DFT results

rutile tungsten(IV) oxide (P42/mnm) / RPA@r²SCAN / total-energy difference E − E_R3m 50.63 meV per atom